Calculated properties

SiF3CH3 on the silicon-terminated (021) surface of C49-phase TiSi2 (lattice parameters a < c < b) was studied in detailed balance with unit sticking on rev-vdW-DF2 (remark: this method missed its lab check on binding energies), where its log10 of the desorption rate constant in s⁻¹ (200 °C) equals 13.0, its log10 of the desorption rate constant in s⁻¹ (300 °C) equals 13.3 and its log10 of the desorption rate constant in s⁻¹ (400 °C) equals 13.5.
Within RPBE//rev-vdW-DF2, C6H6(ad) → cyclo-CCHCHCHCHCH(ad) + H(ad) on cobalt (0001) (remark: not checked against measurements) is found to have a reaction energy (each species adsorbed separately) of 0.62 eV.
Within HSE06 on r2SCAN geometries, an O atom (bonded to 2 In and 1 Ga; 3.20 Å from the defect) at interstitial H (charge -1; as a hydroxyl; nearest metals Zn at 2.6 Å, In at 2.7 Å, In at 2.7 Å, In at 2.8 Å and Zn at 3.0 Å) in amorphous phase of In-Ga-Zn-O with 2:1:2 cation stoichiometry (remark: such values missed their lab check; a learned potential made the glass; metals trap two of the electrons, and in HSE06 such forms are almost never as stable as charge +1; includes a lasting rearrangement of the glass) is found to have a quadrupole coupling C_Q of ¹⁷O of 5.57 MHz.
Within PBEsol ΔSCF on r2SCAN+rVV10 geometries, a C atom (in a molecule with no bond to the surface; bonded to 2 C and S) of intact adsorbed PhSH on α-cristobalite SiO2(101) with 4.9 single silanols per nm² (coverage 0.61 per nm²) (remark: not checked against measurements) is found to have a core-level C 1s binding-energy shift (relative to C bonded to 2 C and S in gaseous PhSH) of -0.03 eV.
Within ωB97M-V//ωB97X-D3(BJ), the gas-phase dissociation ZrCl3(NHtBu)⁻ → ZrCl3⁻ + NHtBu (remark: not checked against measurements; a ground state's spin is unsure) is found to have a dissociation energy at 0 K of 3.81 eV.
Within ωB97X-D3(BJ), gaseous WF2Cl3 (name: trichlorodifluorotungsten) is found to have a largest Cl-W-F angle of 112 degrees and a F-W-F angle of 136 degrees.
A fluorine–fluorine defect pair (F(i)–F(O)) in monoclinic HfO2 (charge -1, spin 1/2, on the O site with 3 Hf at a mean 2.08 Å, about C1 symmetry, nucleus: Hf with 7 O at 2.05 to 2.26 Å, 3.42 Å from the atom with the most spin) was studied in PBEsol on HSE06 geometries, where its net spin on the atom (in its Voronoi cell) equals 0.021 electrons.
A vacancy of O in α-Al2O3 (space group R-3c) (charge -1, spin 1/2, about C1 symmetry) was studied in HSE (remark: this charge is never the stable one), where its net spin on all the Al atoms equals 0.69 electrons and its net spin on all the O atoms equals 0.30 electrons.
the reaction IrO(hfac)* → Ir(hfac)* + O* on Ir(111) (hfac: hexafluoroacetylacetonate) was studied in RPBE//rev-vdW-DF2 (remark: the top lies below the separated reactants or products), where its activation barrier from the adsorbed reactant equals -0.73 eV.
the aqueous half-reaction [Au(OH)2(H2O)2]⁺ + 2 e⁻ ⇌ [Au(OH)2]⁻ + 2 H2O was studied in ωB97M-V/SMD//B3LYP-D4 with 12 explicit outer waters (remark: the method's mean absolute error on like measurements is 0.19 V), where its standard reduction potential vs SHE equals 0.92 V.
An O atom (bonded to 2 In and 2 Ga; 3.64 Å from the defect) at an O vacancy (charge +2; the missing O was bonded to 2 In and 1 Ga; nearest metals In at 2.2 Å, Ga at 2.3 Å, In at 2.6 Å, In at 3.0 Å and Ga at 3.4 Å) in amorphous phase of In-Ga-Zn-O with 3:2:1 cation stoichiometry was studied in r²SCAN (remark: not checked against measurements; a learned potential made the glass; without the cell's charged background, about 0.2 eV higher per unit of positive charge; with the core hole its sign may differ), where its initial-state O 1s binding-energy shift (relative to its element's mean in the defect-free film) equals 0.97 eV and its initial-state O 1s binding-energy shift (relative to the same atom without the defect) equals 0.26 eV.
atomic N adsorbed on TiN(111), with a full layer of NH in the places of the next N (coverage of 1.08 × 10¹⁴ cm⁻²) was studied in RPA@PBEsol//r2SCAN+rVV10 (remark: not checked against measurements; an idealized termination; a bond of the surface opens), where its adsorption energy (negative if bound) equals -3.06 eV.
An oxygen vacancy in bixbyite Sc2O3 (charge 0, atom: Sc with 5 O at 2.07 to 2.15 Å, 2.2 Å from the defect) was studied in HSE06 ΔSCF on r2SCAN geometries (remark: such values missed their lab check, which had only other elements), where its core-level Sc 2p binding-energy shift (relative to the same site in the perfect crystal) equals -1.55 eV and its core-level Sc 2p binding-energy shift (relative to the mean over Sc's sites in the perfect crystal) equals -1.58 eV.
an N vacancy near the interface of Al2O3 on GaN(0001) (1.5 Å into the GaN from interface 1, the Ga face, (0001), of GaN against Al2O3) was studied in HISS (remark: one site in one model; one charge is only metastable; the defect moves or rebonds away from this site; includes a wider rearrangement of the stack; the same calculation in HSE06 missed its lab check), where its transition level above valence band of GaN (+1/0) equals 4.55 eV.
gaseous Mo(C2H4)(CO)4⁻ (doublet, anion of: tetracarbonyl(ethylene)molybdenum) was studied in ωB97X-D3(BJ), where its lowest Hirshfeld spin population on one carbonyl ligand equals -0.03 and its highest Hirshfeld spin population on one carbonyl ligand equals 0.23.
A gallium-for-boron substitution in c-BN (neutral charge state) was studied in r2SCAN + T-matrix and Boltzmann transport (remark: this method missed its lab check), where its lattice thermal conductivity at 300 K (1e17 defects/cm³) equals 810 W/(m K), its lattice thermal conductivity at 300 K (1e18 defects/cm³) equals 781 W/(m K), its lattice thermal conductivity at 300 K (1e19 defects/cm³) equals 649 W/(m K), its lattice thermal conductivity at 300 K (1e20 defects/cm³) equals 349 W/(m K) and its lattice thermal conductivity at 300 K (1e21 defects/cm³) equals 109 W/(m K).
Within RPBE ΔSCF on r2SCAN+rVV10 geometries, a Cl atom (bonded to Al and 2 Ru of the surface; one of 2 alike) of reacted WCl5 (split into Cl3W (on Al and Ru) and 2 × Cl (on Al and Ru)) on clean RuAl(110) slab (coverage 1.00 × 10¹⁴ cm⁻²) (remark: not checked against measurements; other products may be lower) is found to have a core-level Cl 2p3/2 binding-energy shift (relative to Cl bonded to H in gaseous HCl, after adding the adsorbate-free surface's work function) of -3.88 eV.
Within ωB97M-V/C-PCM//B3LYP-D4, the aqueous reaction CH3C(O)OOH + Si(GeH3)2(SiH3)(SiH2OH) → CH3COOH + Si(GeH3)2(SiH3)(OSiH2OH) (undissociated molecules at 1 mol/L in pure water, no explicit solvent) (remark: checked against only a few measurements) is found to have a Gibbs energy of reaction at 25 °C of -503.7 kJ/mol.
Within HSE, a fluorine-for-oxygen substitution in rutile TiO2 (remark: this method missed its lab check on levels) is found to have a zero phonon line (hole capture at charge 0) of 3.21 eV, a relaxation energy (hole capture at charge 0) of 0.97 eV, a mean phonon energy (hole capture at charge 0) of 82 meV, a lower bound on the Huang Rhys factor (hole capture at charge 0) of 11.8, a classical barrier to nonradiative capture (hole capture at charge 0) of 1.30 eV and an emission peak if radiative (hole capture at charge 0) of 2.24 eV.
Within LDA, rutile-structured TiO2 with 1 aluminum substituted for titanium and 1 interstitially incorporated hydrogen per 8 formula units (film orientation: (101), in-plane lattice: clamped to SnO2, space group: P1, configuration: lowest in energy found, axes: ideal rutile cell) (remark: not checked against measurements; for one orientation of the dopants; the cell is polar, so this may be a frozen ferroelectric's response; undoped rutile TiO2 comes out much too soft; includes local shifts around the defects) is found to have an ionic polarization from formal charges of 21.5 μC/cm².
A titanium-for-gallium substitution in wurtzite GaN (space group P6_3mc, no. 186) (charge state +1, free-carrier scattering neglected, defect concentration 1 × 10²⁰ cm⁻³, directionally averaged) was studied in PBEsol (partly with r2SCAN force constants) + T-matrix and Boltzmann transport (remark: the same calculation in r2SCAN missed its lab check on dopants that give free carriers; the defect's scattering is probably a little low; from a small supercell, whose images affect the defect strongly), where its lattice thermal conductivity at 300 K (free paths limited by boundaries to 20 nm) equals 18.3 W/(m K), its lattice thermal conductivity at 300 K (free paths limited by boundaries to 100 nm) equals 46.4 W/(m K) and its lattice thermal conductivity at 300 K (free paths limited by boundaries to 1000 nm) equals 98.9 W/(m K).
Within r²SCAN, an O atom (bonded to 2 Ga and 1 Zn; 3.37 Å from the defect) at an O vacancy holding one H (charge -1; as H on metal; the missing O was bonded to 1 In and 2 Ga; nearest metals Ga at 2.0 Å, In at 2.1 Å, Ga at 2.2 Å, Ga at 2.6 Å and Ga at 3.4 Å) in amorphous phase of In-Ga-Zn-O with 2:3:1 cation stoichiometry (remark: such values missed their lab check; a learned potential made the glass; it may ionize in a larger cell; metals trap two of the electrons, and in HSE06 such forms are almost never as stable as charge +1) is found to have a quadrupole coupling C_Q of ¹⁷O of 4.19 MHz and a field-gradient asymmetry η of 0.56.
the gas-phase reaction TiCpEt3 → TiCpHEt2 + C2H4 was studied in PBE0-D3(BJ) (remark: not checked against measurements), where its activation enthalpy at 298 K (one step) equals 140.5 kJ/mol and its activation entropy at 298 K and 1 bar (one step) equals -14 J/(mol K).
Within LC-ωPBE-D3(BJ)/SMD//B3LYP-D4, the aqueous cleavage of the Si-Si bond of SiF-Si at a corner of a ten-atom cage cut from silicon and capped with H, as on a (111) face (a cluster model of silicon) by water (3 further explicit waters, in pure water, associative path) (remark: this method missed its lab check; a lower path may exist) is found to have a Gibbs energy barrier at 25 °C (largest rise from the reactants or any minimum reached first) of 117.9 kJ/mol and a log10 of the Eyring rate per bond in s⁻¹ (25 °C, in pure water) of -7.9.
Os on Zr's site in monoclinic ZrO2 (space group P21/c) (net spin 2 μB at charge 0 and 1 μB at charge -1) was studied in HSE (remark: the host also self-traps holes; such barriers missed their lab check, and real ones can be far lower), where its Marcus capture barrier (hole capture at charge -1) equals 2.21 eV.
The 12 Zn atoms in amorphous In-Ga-Zn oxide (In:Ga:Zn = 4:1:1) (defect-free, quenched sample 1) was studied in LAK on r2SCAN geometries (remark: such values missed their lab check; a learned potential made the glass), where its mean size of the quadrupole coupling C_Q of ⁶⁷Zn (over all) equals 22.7 MHz and its mean size of the quadrupole coupling C_Q of ⁶⁷Zn (over the 9 bonded to 4 O) equals 23.1 MHz.
the gas-phase dissociative electron attachment e⁻ + AsH2(iPr) → AsH2 + iPr⁻ was studied in B2GP-PLYP-D3(BJ)//ωB97X-D3(BJ) (remark: not checked against measurements), where its thermochemical threshold energy at 0 K equals 2.76 eV.
CH3C(O)CHC(CH2)O on Ru(10-11) was studied in rev-vdW-DF2, where its net Bader charge on the adsorbate equals -1.13 e, its work function change on adsorption (one adsorbate per 0.93 nm²) equals -0.68 eV and its highest harmonic wavenumber of the adsorbate equals 3089 cm-1.
Within ωB97M-V//ωB97X-D3(BJ), the H⁻ + SiFI⁺ ion-pair channel of gas-phase SiHFI under electron impact (remark: not checked against measurements) is found to have a thermochemical threshold energy at 0 K of 10.51 eV.
bond scission in a free SeCl(NCO) molecule to form SeCl and NCO was studied in B2GP-PLYP-D3(BJ)//ωB97X-D3(BJ) (remark: not checked against measurements), where its bond dissociation energy at 0 K equals 2.55 eV.
a Si_Al substitutional defect at the Σ9 (221)[1-10] symmetric tilt GB in NiAl (CsCl type) (solute on the Al site 2.2 Å away from the interface plane, boundary area of 0.74 nm² per solute atom) was studied in r²SCAN (remark: not checked against measurements), where its segregation energy from a substitutional site in bulk NiAl (negative if bound) equals -0.15 eV.
Within r2SCAN+rVV10, a polar o-phase (Pca21) HfO2 (111) layer between two grounded N-terminated VN (111) contacts (6 cation planes thick, rock-salt VN strained to fit the film, abrupt single-domain model, polarization counted from cubic fluorite, at the interface that the polarization points toward) (remark: not checked against measurements; the electrode is strained by up to 7.3%; an electrode reconstructed) is found to have an areal density of contacts from the film's Hf to the electrode's V of 11.1 per nm², a shortest length of contacts from the film's Hf to the electrode's V of 2.96 Å and a mean length of contacts from the film's Hf to the electrode's V of 3.38 Å.